DFT results

* amorphous InGaZnO4 (cooled at 3 K/ps), Ga atom (neighbours O at 1.80, 1.81 and 1.88 Å; H at 1.61 Å; nearest metal Ga at 3.01 Å; 1.61 Å from the defect) at an O vacancy holding one H (charge +1; as H on metal; the missing O was bonded to 2 In and 1 Ga; nearest metals Ga at 1.8 Å, In at 2.0 Å, In at 2.4 Å, Zn at 3.2 Å and Zn at 3.3 Å): LAK on r2SCAN geometries (remark: such values missed their lab check; a learned potential made the glass) quadrupole coupling C_Q of ⁷¹Ga -16.4 MHz, field-gradient asymmetry η 0.46
* (2×2)-O/Ru(0001) (0.25 ML, hcp hollow), Ta atom (bonded to 5 F, and to O of the surface) of intact adsorbed TaF5, coverage 0.99 per nm²: r2SCAN ΔSCF on r2SCAN+rVV10 geometries (remark: not checked against measurements; less sure for a transition metal in a compound) core-level Ta 4f7/2 binding-energy shift (relative to Ta bonded to 5 F in gaseous TaF5, after adding the adsorbate-free surface's work function) -4.17 eV, initial-state part of the Ta 4f7/2 shift (relative to Ta bonded to 5 F in gaseous TaF5, after adding the adsorbate-free surface's work function) -0.64 eV, final-state (screening) part of the Ta 4f7/2 shift (relative to Ta bonded to 5 F in gaseous TaF5, after adding the adsorbate-free surface's work function) -3.53 eV
* monoclinic HfO2 (space group P21/c), C migration by the interstitial mechanism, path: the lowest for long-range travel along one line, charge +4: HSE06 (remark: a rival form or path lies close; not checked against measurements) lowest principal value of the saddle's elastic dipole less the ground state's orientation average (positive if it expands the crystal) -16.6 eV, middle principal value of the saddle's elastic dipole less the ground state's orientation average (positive if it expands the crystal) -6.4 eV, highest principal value of the saddle's elastic dipole less the ground state's orientation average (positive if it expands the crystal) 13.0 eV
* gallium(III) arsenide, Ta interstitial: r2SCAN with HSE06 band edges (remark: a lower state may be missing) highest stable charge 2 e, lowest stable charge 0.00 e
* clean TiN(100) surface, removal of one surface atom as Ti(g), 0.71 nm² cell: RPBE//r2SCAN+rVV10 (remark: not checked against measurements; an upper bound) removal energy (at the easiest site found, with any ligands taken from the surface) 8.07 eV
* gas-phase reaction Hf(MeCp)2(CH3)2 + HOSiH2OSiH2OH → Hf(OSiH2OSiH2OH)(MeCp)(CH3)2 + MeCpH, path: direct proton transfer from the second OH; second reactant: a molecular model of a pair of neighbouring silanols; surface modeled: silica; MeCpH: 1-methylcyclopentadiene: r2SCAN-D4//ωB97X-D3(BJ) (remark: not checked against measurements; part of the path wasn't followed, so the barrier may be higher) transition-state enthalpy at 298 K (relative to the separated reactants, singlet path, step 1 of 2) 55.6 kJ/mol
* gas-phase formation of SiCl3CH3 and Al(CH3)2Cl from SiCl4 and Al(CH3)3 via ligand exchange: ωB97X-D3(BJ) activation entropy at 298 K and 1 bar (from separated reactants, singlet path) -179.8 J/(mol K), zero-point contribution to the activation enthalpy (from separated reactants, singlet path) 8.4 kJ/mol
* bare C54-TiSi2(001), reaction aniline → NHPh* + H* (by N-H scission, with further changes of bonds), 1.57 nm² cell: r2SCAN+rVV10 (remark: other bonds change too; the slab has a lower form) Bader charge of the reacting Ti atom at the transition state 1.39 e, Bader charge of the reacting N atom at the transition state -1.20 e, Bader charge of the reacting H atom at the transition state -0.07 e
* amorphous Si3N4 with 4.3×10¹⁴ cm⁻² NH2 and 4.3×10¹⁴ cm⁻² NH, reaction N-H* + Ti(NMe2)4 → N-Ti(NMe2)3* + HNMe2 (Ti(NMe2)4 = tetrakis(dimethylamido)titanium) at a full inhibitor layer of acetylacetone (enol) (bound by Hacac + NH2* → C5H7O2* + NH3; 3.4 per nm²), less one molecule per cell,, 1.16 nm² cell: rev-vdW-DF2//r2SCAN+rVV10 (remark: not checked against measurements; a higher saddle may lie on the way; from a constrained structure, not a true saddle; its edge-sharing tetrahedra may be unusually reactive; one patch of a glass that a learned potential made; the slab has a lower form) transition-state energy (relative to the separated reactants) 2.28 eV, activation barrier (from the adsorbed state) 2.78 eV, shift of the transition-state energy by the inhibitor (inhibited less uninhibited surface, each at its best site) 2.55 eV
* alpha-quartz silicon dioxide, defect pair of Zr at the Si position and the H interstitial, charge 0, spin 1/2, about C1 symmetry, nucleus: Zr with 4 O at 1.93 to 2.19 Å, part of the defect and with the most spin: PBEsol on HSE06 geometries (remark: hardly checked against measurements for such a metal; this charge is never the stable one; much of the isotropic part may be the PAW potential's error; the isotropic part is numerically unsure by about 3 MHz; the orbital term is left out, and may be large; the isotropic part lacks core polarization) isotropic ⁹¹Zr hyperfine coupling a -329 MHz
* aqueous cleavage of the B-O bond of [B(OH)3-OH]⁻ by H2O2 (keeping its O-O bond), 3 further explicit waters, etchant at 1 mol/L, dissociative path: DLPNO-CCSD(T)/CBS//B3LYP-D4 plus ωB97M-V/SMD solvation (remark: this method missed its lab check; the change with temperature is unreliable) log10 of the Eyring rate per bond in s⁻¹ (80 °C, 1 mol/L of etchant) 3.2
* gaseous PH2(SiMe3), name: (trimethylsilyl)phosphine: ωB97M-V without VV10//ωB97X-D3(BJ) dipole moment 1.44 D
* reaction CuO(hfac)* → Cu(hfac)* + O* on Cu(111), hfac: hexafluoroacetylacetonate: harmonic transition-state theory on RPBE//rev-vdW-DF2 log10 of the forward rate constant in s⁻¹ (200 °C) 10.3, log10 of the forward rate constant in s⁻¹ (300 °C) 10.7, log10 of the forward rate constant in s⁻¹ (400 °C) 10.9, log10 of the backward rate constant in s⁻¹ (300 °C, per site at unit coverages) 10.0
* AlH2(CH3)(ads) on IrAl(110) with Al/Ir termination: RPBE//rev-vdW-DF2 (remark: the same calculation in rev-vdW-DF2 missed its lab check on binding energies; a bond is so stretched that an adsorbate may be little more than its pieces) harmonic free energy of adsorption at 10 Pa (200 °C) -2.01 eV, harmonic free energy of adsorption at 10 Pa (300 °C) -1.76 eV, harmonic free energy of adsorption at 10 Pa (400 °C) -1.52 eV
* polar orthorhombic Hf0.5Zr0.5O2 (space group 29) with cation-site Yb at 6.25% and compensating O vacancies on 1.56% of the O sublattice, stress-free, one quasi-random Hf15Zr15Yb2O63 cell: r2SCAN+rVV10 (remark: not checked against measurements) Hill bulk modulus 216 GPa, Hill shear modulus 106 GPa
* ordered Ga0.125Al0.875N (space group Cm), P at the Ga position, an ordered alloy: DD-RSH-CAM (remark: a further charge may be stable) highest stable charge 2 e, lowest stable charge 0.00 e
* bare Ru(0001) versus methylated amorphous SiO2 (a model of SiOCH), with 2.8 Si-CH3 and 1.4 OH per nm², initial uptake of bis(ethylcyclopentadienyl)ruthenium after the inhibitor trimethylamine (100 Pa; a layer with a one-molecule gap in each cell wherever it stays), precursor at 10 Pa: transition-state theory on optB88-vdW//r2SCAN+rVV10 (no better than guessing on published processes) (remark: r2SCAN+rVV10 missed its lab check on sticking probabilities; first steps on ideal surfaces, not a film's selectivity; one patch of a glass that a learned potential made; the limits are for a further step that takes 1 s or no time; the slab may have a lower form; this approach missed its lab check on selectivity; uptake on Ru(0001) may be too high; uptake on SiOCH may be too high) lower limit of log10 of the uptake rate on Ru(0001) over that on SiOCH (150 °C) 14.4, upper limit of log10 of the uptake rate on Ru(0001) over that on SiOCH (150 °C) 18.1
* gaseous GaCl⁺, doublet, cation of: gallium monochloride: ωB97X-D3(BJ) Ga-Cl distance 2.081 Å
* bulk InAs (F-43m) in which 3.12% of the indium sites are occupied by zinc (impurity density 5.6×10²⁰ cm⁻³), periodic array of neutral dopants, at the undoped r2SCAN+rVV10 lattice, no spin-orbit coupling: TASK on r2SCAN geometries (remark: the same calculation in HSE06 missed its lab check) calculated change in the band gap on doping (between the host-like band edges) 0.003 eV
* a-In–Ga–Zn–O with cation ratio In:Ga:Zn = 3:1:2, In atom (bonded to 6 O at 2.07 to 2.37 Å), defect-free, quenched sample 1: r2SCAN (remark: such values missed their lab check, which had only other elements; a learned potential made the glass) quadrupole coupling C_Q of ¹¹⁵In 219 MHz, field-gradient asymmetry η 0.88
* Ag at the Σ7 (321)[-111] STGB of bcc Mo, one solute atom per 0.93 nm²: PBEsol (remark: only its sign in r2SCAN was checked against measurements) Rice-Wang change in the work of separation per solute atom (negative if embrittling) (solute left where the cleavage finds it) -0.62 eV
* dissociative electron ionisation of an isolated PHBr molecule into PBr⁺, atomic hydrogen and 2 outgoing electrons: r2SCAN-D4//ωB97X-D3(BJ) (remark: not checked against measurements) thermochemical threshold energy at 0 K 12.08 eV
* 4H-silicon carbide, N interstitial, 4H polytype, charge -1, atom: Si with 1 N at 1.63 Å and 3 C at 1.85 to 1.88 Å, 1.6 Å from the defect: HSE06 ΔSCF on r2SCAN geometries (remark: such values missed their lab check; the frozen core may make Si's shifts 10 to 20% too large) core-level Si 2p binding-energy shift (relative to the same site in the perfect crystal) -1.01 eV, core-level Si 2p binding-energy shift (relative to the mean over Si's sites in the perfect crystal) -0.99 eV
* wurtzite AlN doped with 4.17% Dy on the cation sites, stress-free, one quasi-random Al46Dy2N48 cell, lowest unconstrained path found for polarization reversal in 48 formula units: r2SCAN+rVV10 (remark: 4f levels left out) volume per cation site (at the transition state) 21.69 Å³, c/a ratio (at the transition state) 1.616, calculated band gap (at the transition state) 4.11 eV
* Ti-doped tetragonal ZrO2 (P42/nmc) with 6.25% of the cation sites substituted, clamped to the polar phase's (111) plane at -2% biaxial strain, in its own lowest orientation, one quasi-random Zr30Ti2O64 cell: PBEsol (remark: the same calculation in r2SCAN+rVV10 missed its lab check) energy relative to the polar Pca21 film -4.9 meV per formula unit
* reaction Ta(HN(CH3)2)N* → TaN* + HN(CH3)2* on N-terminated ε-TaN(10-11): rev-vdW-DF2 Ta-N distance in the transition state (breaking bond) 2.70 Å, magnitude of the transition state's imaginary frequency (rigid slab) 146 cm-1, net Bader charge on the adsorbate in the transition state -0.48 e, zero-point correction to the forward barrier -0.05 eV
* L12 Pt3Sn, r2SCAN structure: r2SCAN + Boltzmann transport with a constant relaxation time (remark: this method missed its lab check on Hall coefficients for a constant mean free path; the lattice has imaginary phonons at 295 K in one or more functionals; the mean Hall coefficient's sign depends on the scattering that is assumed) ordinary weak-field Hall coefficient at 295 K (negative if electron-like) -6.21 ×10⁻¹⁰ m³/C
* BuSH adsorbed on Ir(111), with a quarter layer of O in fcc hollows (2×2), coverage 0.98 per nm², intact: r2SCAN+rVV10 net Bader charge on the adsorbate 0.29 e, work function change on adsorption -1.13 eV
* gas-phase dissociative ionization e⁻ + ZnEt(tBu) → Zn(tBu)⁺ + C2H5 + 2 e⁻: B2GP-PLYP-D3(BJ)//ωB97X-D3(BJ) (remark: not checked against measurements) thermochemical threshold energy at 0 K 9.14 eV
* bare tungsten(110), reaction HfCp2Me2 → Hf(C5H5)2Me* + Me* (HfCp2Me2 = bis(cyclopentadienyl)dimethylhafnium) at a full inhibitor layer of 3-hexyne (bound by hexyne → C6H9* + ½ H2; 3.4 per nm²), 1.48 nm² cell: r2SCAN+rVV10 (remark: not checked against measurements; a product has no bond to the surface, and might desorb) reaction energy (from the separated reactants to the adsorbed products) 1.04 eV
* gallium(III) nitride, As at the Ga position, charge +1, spin 1/2, about C3v symmetry, nucleus: As with 4 N at 1.91 to 2.16 Å, part of the defect, 2.16 Å from the atom with the most spin: r2SCAN on HSE06 geometries (remark: this charge is never the stable one) quadrupole coupling eQVzz/h of ⁷⁵As -28.1 MHz, net spin on the atom (in its Voronoi cell) 0.190 electrons
* Sb substituting for Si at the coincidence interface of C54 TiSi2(001) with Si-terminated 3C-SiC(111), one solute atom per 0.59 nm², matched at 3:7 surface cells, rotated by 10.7°, SiC strained by 1.6% and 1%, with a the shortest axis and c the longest: RPBE (remark: not checked against measurements; an idealized interface, with no sites tried inside the SiC) segregation energy from a substitutional site in bulk TiSi2 (negative if bound) (most stable site) -0.19 eV